{"compound": "aluminium oxyfluoride", "space_group": "#147", "method": "DFT-PBE", "total magnetic moment per atom [μ_B/atom]": 0.00}
{"compound": "AgCuO2", "space_group": "#14", "method": "DFT-r2SCAN", "total magnetic moment per atom [μ_B/atom]": 0.00}
{"compound": "SiONH", "space_group": "#9", "method": "DFT-HSE06", "total magnetic moment per atom [μ_B/atom]": 0.00}
{"compound": "orthorhombic thallium(I) iodide", "method": "r2SCANh", "total magnetic moment per atom [μ_B/atom]": 0.00}
{"compound": "rubidium ferrite", "space_group": "#166", "method": "r2SCAN+U", "total magnetic moment per atom [μ_B/atom]": 0.00}
{"compound": "BaAl2Si2", "space_group": "#164", "method": "DFT-r2SCAN", "total magnetic moment per atom [μ_B/atom]": 0.00}
{"compound": "Sr3CaMnO5", "space_group": "C2/m", "method": "r2SCAN+U", "remark": "the magnetic order is undecided", "total magnetic moment per atom [μ_B/atom]": 0.00}
{"compound": "FrCuF3", "space_group": "#15", "method": "DFT-r2SCAN", "total magnetic moment per atom [μ_B/atom]": 0.00}
{"compound": "KAgThS3", "space_group": "Cmcm", "method": "DFT-r2SCAN", "total magnetic moment per atom [μ_B/atom]": 0.00}
{"compound": "lepidocrocite (ferric oxyhydroxide)", "space_group": "#36", "method": "r2SCAN+U", "total magnetic moment per atom [μ_B/atom]": 0.00}
{"compound": "YbPt2Si2", "space_group": "#129", "method": "DFT-r2SCAN", "total magnetic moment per atom [μ_B/atom]": 0.00}
{"compound": "Ba2Mn2AsP3", "space_group": "Imm2", "method": "DFT-r2SCAN", "total magnetic moment per atom [μ_B/atom]": 0.00}
{"compound": "Co8O2(AsO6)(AsO4)2", "space_group": "#2", "method": "r2SCAN+U", "total magnetic moment per atom [μ_B/atom]": 0.00}
{"compound": "SmNi2Sn2", "space_group": "#11", "method": "DFT-PBE", "remark": "4f moments left out", "total magnetic moment per atom [μ_B/atom]": 0.00}
{"compound": "LuAl3Se6", "space_group": "#163", "method": "r2SCAN+rVV10", "total magnetic moment per atom [μ_B/atom]": 0.00}
{"compound": "Ba4Mn2Nb2O11", "space_group": "#12", "method": "r2SCAN+U", "total magnetic moment per atom [μ_B/atom]": 0.00}